Calculated properties

crystal, system, functional, remark, result
"silanol-terminated SiO₂(101) in the α-cristobalite structure, αOH = 4.9 OH/nm² (single silanols only)", "reaction O-MoCl4* + N2H4 → O-MoCl3(NHNH2)* + HCl (co-reactant's ligand exchange; following O-H* + MoCl5 → O-MoCl4* + HCl; the grafted Mo is bonded to one O of the surface), surface cell area 1.63 nm²", HSE06-D3(BJ)//r2SCAN+rVV10 with a CCSD(T) cluster correction, not checked against measurements, "adsorption energy prior to reaction, negative for binding -1.73 eV"
clean InP(001)-2×4 with mixed dimers, "reaction CBr4(g) → CBr3* + Br* (dissociative adsorption; CBr3 goes to the In atom and Br to the P atom) at the two atoms of one dimer (bare In and bare P), 2.77 nm² cell", r2SCAN+rVV10, not checked against measurements, "adsorption energy prior to reaction, negative for binding -0.76 eV; reaction energy relative to the separated reactants -1.39 eV; reaction energy relative to the separated reactants, product at the best site found -2.77 eV"
hydroxylated (0001) surface of α-Al₂O₃ with a bridging OH density of 15.3 nm⁻², "reaction O-SiMe3* + NH3 → O-H* + SiMe3(NH2) (inhibitor's displacement; following O-H* + SiMe3(NMe2) → O-SiMe3* + HNMe2; the grafted Si is bonded to one O of the surface), surface cell area 1.37 nm²", RPBE//r2SCAN+rVV10, not checked against measurements, "adsorption energy prior to reaction, negative for binding -0.07 eV; energy of reaction between isolated reactants and isolated products -0.26 eV; reaction energy excluding product desorption (separated reactants to adsorbed products) -0.32 eV; energy cost of desorbing the gaseous product from the surface 0.06 eV"
"H/Si(111) surface, H-covered everywhere but the reaction site", "reaction SiCl4(g) → SiCl3* + Cl* (dissociative adsorption) at two neighbouring top atoms (bare Si and bare Si), surface cell area 1.15 nm²", rev-vdW-DF2//r2SCAN+rVV10, not checked against measurements, "adsorption energy prior to reaction, negative for binding -0.37 eV; reaction energy relative to the separated reactants -2.68 eV"
otherwise hydrogen-terminated silicon (001)-(2×1) with one carbon atom in the nearest equivalent top site not bonded to the reaction site, "reaction SiH2Cl2(g) → SiH2Cl* + Cl* (dissociative adsorption) at the two atoms of one dimer (bare Si and bare Si), surface cell area 2.36 nm²", HSE06-D3(BJ)//r2SCAN+rVV10 with a ωB97M-V cluster correction, not checked against measurements, "adsorption energy prior to reaction, negative for binding -0.58 eV; reaction energy relative to the separated reactants -2.48 eV"
bare GaAs(001)-β2(2×4), "reaction Zn(CH3)2(g) → ZnCH3* + CH3* (dissociative adsorption) at the two atoms of one dimer (bare As and bare As), top-layer dimer, 2.55 nm² cell", r2SCAN+rVV10, not checked against measurements, "adsorption energy prior to reaction, negative for binding -0.49 eV; reaction energy relative to the separated reactants -0.75 eV"
hydroxylated monoclinic HfO₂(1̄11) with 2.3 terminal and 2.3 bridging OH/nm², "reaction O-Hf(C5H5)(NMe2)2* + H2O → O-Hf(C5H5)(NMe2)(OH)* + HNMe2 (co-reactant's ligand exchange; following O-H* + HfCp(NMe2)3 → O-Hf(C5H5)(NMe2)2* + HNMe2; the grafted Hf is bonded to two O of the surface), surface cell area 1.31 nm²", r2SCAN+rVV10, not checked against measurements, "adsorption energy prior to reaction, negative for binding -1.35 eV; energy of reaction between isolated reactants and isolated products -1.10 eV; reaction energy excluding product desorption (separated reactants to adsorbed products) -0.12 eV"
H:In₀.₅Ga₀.₅P(001)-2×2, "reaction In(CH3)3(g) + H* → In(CH3)2* + CH4(g) (exchange with a surface group; the molecule's C atom bonds to the surface group's H atom, and the rest of the molecule stays on the surface) at a surface P atom, 1.28 nm² periodic cell with one H atom on every dimer", HSE06-D3(BJ)//r2SCAN+rVV10, not checked against measurements; one random arrangement of the alloy, "adsorption energy prior to reaction, negative for binding -1.22 eV; energy of reaction between isolated reactants and isolated products -1.46 eV; reaction energy excluding product desorption (separated reactants to adsorbed products) -1.70 eV; energy cost of desorbing the gaseous product from the surface 0.24 eV"